crystal & symmetry & theory & remark & result \\
\hline
In1 Ni4 Sc1 & F$\bar{4}$3m & r2SCAN & - & principal plasma energy ratio ħω_p,mid/ħω_p,max 1; flat-surface solar absorptance 38 %; daylight transmittance at a film thickness of 10 nm 30 %; localized surface plasmon resonance quality factor −ε$_1$/ε$_2$ at 633 nm 0.34; reflectance (633 nm) 56 %; 633 nm reflectivity contrast between light polarizations 0 points \\
C3 Hf4 N1 & Pm$\bar{3}$m & r2SCAN & - & principal plasma energy ratio ħω_p,mid/ħω_p,max 1; flat-surface solar absorptance 53 %; daylight transmittance at a film thickness of 200 nm 0.00 %; localized surface plasmon resonance quality factor −ε$_1$/ε$_2$ at 555 nm 0.00; reflectance (555 nm) 33 %; 555 nm reflectivity contrast between light polarizations 0 points \\
Ag1 Au2 K2 & Imm2 & r2SCAN+rVV10 & - & principal plasma energy ratio ħω_p,mid/ħω_p,max 0.97; flat-surface solar absorptance 51 %; daylight transmittance at a film thickness of 10 nm 46 %; localized surface plasmon resonance quality factor −ε$_1$/ε$_2$ at 633 nm 0.55; reflectance (633 nm) 47 %; 633 nm reflectivity contrast between light polarizations 64 points \\
Cd1 S2 Ta1 Tl2 & R3m & r2SCAN+rVV10 & - & principal plasma energy ratio ħω_p,mid/ħω_p,max 1; flat-surface solar absorptance 36 %; daylight transmittance at a film thickness of 10 nm 47 %; localized surface plasmon resonance quality factor −ε$_1$/ε$_2$ at 633 nm 0.99; reflectance (633 nm) 62 %; 633 nm reflectivity contrast between light polarizations 51 points \\
Ba2 Mo1 O4 & I4/mmm & r2SCAN & - & principal plasma energy ratio ħω_p,mid/ħω_p,max 0.17; flat-surface solar absorptance 71 %; daylight transmittance at a film thickness of 10 nm 86 %; localized surface plasmon resonance quality factor −ε$_1$/ε$_2$ at 633 nm 0.00; reflectance (633 nm) 24 %; mean interband contribution to Im ε between 800 and 2500 nm 1.5 \\
Y9Sn4Se10 & Cmmm & r2SCAN & - & principal plasma energy ratio ħω_p,mid/ħω_p,max 1; flat-surface solar absorptance 60 %; daylight transmittance at a film thickness of 200 nm 1 %; localized surface plasmon resonance quality factor −ε$_1$/ε$_2$ at 555 nm 0.00; reflectance (555 nm) 25 %; 555 nm reflectivity contrast between light polarizations 6 points \\
Al1 O3 Sc4 & P6$_3$/mmc & r2SCAN & - & principal plasma energy ratio ħω_p,mid/ħω_p,max 1; flat-surface solar absorptance 33 %; daylight transmittance at a film thickness of 10 nm 44 %; localized surface plasmon resonance quality factor −ε$_1$/ε$_2$ at 633 nm 1.16; reflectance (633 nm) 71 %; 633 nm reflectivity contrast between light polarizations 7 points \\
TiSe5 & P21/m & r2SCAN+D4 & only rough, in a semimetal & principal plasma energy ratio ħω_p,mid/ħω_p,max 0.60 \\
C1 N1 Ti2 & R$\bar{3}$m & r2SCAN & - & principal plasma energy ratio ħω_p,mid/ħω_p,max 1; flat-surface solar absorptance 47 %; daylight transmittance at a film thickness of 10 nm 51 %; localized surface plasmon resonance quality factor −ε$_1$/ε$_2$ at 633 nm 0.00; reflectance (633 nm) 28 %; 633 nm reflectivity contrast between light polarizations 1 points \\
Al1 C4 Hf12 Mg3 N12 & Im$\bar{3}$m & r2SCAN & - & principal plasma energy ratio ħω_p,mid/ħω_p,max 1; flat-surface solar absorptance 52 %; daylight transmittance at a film thickness of 200 nm 3 %; localized surface plasmon resonance quality factor −ε$_1$/ε$_2$ at 555 nm 0.00; reflectance (555 nm) 12 %; 555 nm reflectivity contrast between light polarizations 0 points \\
Mg1 N4 Ti3 & I4/mmm & r2SCAN & - & principal plasma energy ratio ħω_p,mid/ħω_p,max 1; flat-surface solar absorptance 47 %; daylight transmittance at a film thickness of 10 nm 68 %; localized surface plasmon resonance quality factor −ε$_1$/ε$_2$ at 633 nm 0.01; reflectance (633 nm) 24 %; 633 nm reflectivity contrast between light polarizations 25 points \\
Hg1 Te2 & P$\bar{4}$m2 & r2SCAN+rVV10 & - & principal plasma energy ratio ħω_p,mid/ħω_p,max 1; flat-surface solar absorptance 35 %; daylight transmittance at a film thickness of 10 nm 26 %; localized surface plasmon resonance quality factor −ε$_1$/ε$_2$ at 633 nm 0.47; reflectance (633 nm) 62 %; 633 nm reflectivity contrast between light polarizations 23 points \\
Pd5 Si1 Sn1 & P4/mmm & r2SCAN & - & principal plasma energy ratio ħω_p,mid/ħω_p,max 0.95; flat-surface solar absorptance 35 %; daylight transmittance at a film thickness of 10 nm 22 %; localized surface plasmon resonance quality factor −ε$_1$/ε$_2$ at 300 nm 0.17; reflectance (300 nm) 39 %; 300 nm reflectivity contrast between light polarizations 4 points \\
Au1 Pt1 Te4 & P$\bar{3}$m1 & r2SCAN+rVV10 & - & principal plasma energy ratio ħω_p,mid/ħω_p,max 1; flat-surface solar absorptance 24 %; daylight transmittance at a film thickness of 10 nm 24 %; localized surface plasmon resonance quality factor −ε$_1$/ε$_2$ at 633 nm 1.38; reflectance (633 nm) 81 %; 633 nm reflectivity contrast between light polarizations 3 points \\
P2 S1 Y4 & R$\bar{3}$m & r2SCAN & - & principal plasma energy ratio ħω_p,mid/ħω_p,max 1; flat-surface solar absorptance 58 %; daylight transmittance at a film thickness of 10 nm 61 %; localized surface plasmon resonance quality factor −ε$_1$/ε$_2$ at 633 nm 0.23; reflectance (633 nm) 41 %; 633 nm reflectivity contrast between light polarizations 28 points \\
Cd2In3 & I-43d & r2SCAN & - & principal plasma energy ratio ħω_p,mid/ħω_p,max 1; flat-surface solar absorptance 13 %; daylight transmittance at a film thickness of 10 nm 21 %; localized surface plasmon resonance quality factor −ε$_1$/ε$_2$ at 633 nm 2.17; reflectance (633 nm) 87 %; 633 nm reflectivity contrast between light polarizations 0 points \\
Cr1 Ge1 Ta1 & P$\bar{6}$2m & r2SCAN & - & principal plasma energy ratio ħω_p,mid/ħω_p,max 0.74; flat-surface solar absorptance 46 %; daylight transmittance at a film thickness of 10 nm 17 %; localized surface plasmon resonance quality factor −ε$_1$/ε$_2$ at 633 nm 0.00; reflectance (633 nm) 51 %; 633 nm reflectivity contrast between light polarizations 5 points \\
Al1 Te1 Zr1 & P4/nmm & r2SCAN & - & principal plasma energy ratio ħω_p,mid/ħω_p,max 1; flat-surface solar absorptance 52 %; daylight transmittance at a film thickness of 10 nm 35 %; localized surface plasmon resonance quality factor −ε$_1$/ε$_2$ at 633 nm 0.00; reflectance (633 nm) 38 %; 633 nm reflectivity contrast between light polarizations 2 points \\
GaBi (gallium bismide) & P4/nmm & r2SCAN+rVV10 & - & principal plasma energy ratio ħω_p,mid/ħω_p,max 1; flat-surface solar absorptance 25 %; daylight transmittance at a film thickness of 10 nm 28 %; localized surface plasmon resonance quality factor −ε$_1$/ε$_2$ at 633 nm 1.25; reflectance (633 nm) 74 %; 633 nm reflectivity contrast between light polarizations 44 points \\
Nb1 Ru3 Sc2 & Cmmm & r2SCAN & - & principal plasma energy ratio ħω_p,mid/ħω_p,max 0.91; flat-surface solar absorptance 44 %; daylight transmittance at a film thickness of 10 nm 17 %; localized surface plasmon resonance quality factor −ε$_1$/ε$_2$ at 633 nm 0.00; reflectance (633 nm) 56 %; 633 nm reflectivity contrast between light polarizations 2 points \\
Al1 B4 Be1 & Cmcm & r2SCAN & - & principal plasma energy ratio ħω_p,mid/ħω_p,max 0.82; flat-surface solar absorptance 46 %; daylight transmittance at a film thickness of 10 nm 31 %; localized surface plasmon resonance quality factor −ε$_1$/ε$_2$ at 633 nm 0.00; reflectance (633 nm) 43 %; 633 nm reflectivity contrast between light polarizations 24 points \\
C2 Hf3 N1 & P$\bar{3}$m1 & r2SCAN & - & principal plasma energy ratio ħω_p,mid/ħω_p,max 1; flat-surface solar absorptance 51 %; daylight transmittance at a film thickness of 10 nm 59 %; localized surface plasmon resonance quality factor −ε$_1$/ε$_2$ at 633 nm 0.00; reflectance (633 nm) 29 %; 633 nm reflectivity contrast between light polarizations 4 points \\
TiSe (titanium(II) selenide) & P$\bar{6}$m2 & r2SCAN+D4 & only rough, in a semimetal & principal plasma energy ratio ħω_p,mid/ħω_p,max 0.88 \\
Ba1 Cd4 Mg2 & Pnma & r2SCAN & - & principal plasma energy ratio ħω_p,mid/ħω_p,max 0.93; flat-surface solar absorptance 30 %; daylight transmittance at a film thickness of 10 nm 19 %; localized surface plasmon resonance quality factor −ε$_1$/ε$_2$ at 350 nm 1.38; reflectance (350 nm) 70 %; 350 nm reflectivity contrast between light polarizations 9 points \\